Computed values

Formula  Symmetry  Theory  Remark  Result
Zn$_4$Ag$_5$Ta  No. 123  MACE-MPA-0 (machine-learned potential)  without LO-TO splitting  ω$_{max}$(Γ) 149 1/cm
La$_4$Si$_2$O  No. 139  MACE-MPA-0 (machine-learned potential)  -  min. optical phonon freq. at Γ (imag. as negative) 37.51 1/cm